DFT results

r2SCAN meta-GGA run on Ba6HfO8 in Fm-3m, No. 225 finished: ΔEf = -3.00 eV/atom
r2SCAN+U run on MgNi3O4 in Pm-3m, No. 221 finished: ΔEf = -1.70 eV/atom
r2SCAN meta-GGA run on Bi15Mg32CrO72 in P3, No. 143 finished: ΔEf = -2.06 eV/atom
r2SCAN meta-GGA run on Ta5GeSi2 in I4/mcm, No. 140 finished: ΔEf = -0.61 eV/atom
r2SCAN+U run on CrSbF10 in P2_1/c, No. 14 finished: ΔEf = -2.38 eV/atom
r2SCAN+rVV10 run on half-Heusler MgPtSb finished: ΔEf = -0.76 eV/atom
r2SCAN meta-GGA run on FeTi2O5 in Cmcm finished: ΔEf = -2.84 eV/atom
GGA-PBEsol run on HoNiSb2 in P4/nmm, No. 129 finished: ΔEf = -0.72 eV/atom
r2SCAN meta-GGA run on AcMg2Si2 in P4/mmm, No. 123 finished: ΔEf = -0.48 eV/atom
r2SCAN meta-GGA run on Ta63ReN64 in I4/mmm, No. 139 finished: ΔEf = -0.96 eV/atom
r2SCAN meta-GGA run on LiCoGa5 in P4/mmm, No. 123 finished: ΔEf = -0.20 eV/atom
r2SCAN meta-GGA run on C15 LaNi2 in Fd-3m finished: ΔEf = -0.25 eV/atom; vs measured: LaNi2 (phase not stated): formation enthalpy = -59.9 kJ/mol